DFT results

Ge8H26Al2N4 (P-1)
functional: HSE06
remark: doubtful: it includes the strain energy of another functional's geometry
formation enthalpy: 0.0 eV per atom

antiperovskite Co$_{4}$N, at a pressure of 4 GPa
functional: vdW-DF2
magnetic moment per atom: 1.2 Bohr magnetons per atom